Simulation summary

[r²SCAN+rVV10 with HSE06 band edges] YScO3 (001) (Pnma) covered by LiZnP (110) (F-43m): valence band offset (LiZnP relative to YScO3) = 2.58 eV, conduction band offset (LiZnP relative to YScO3) = -1.87 eV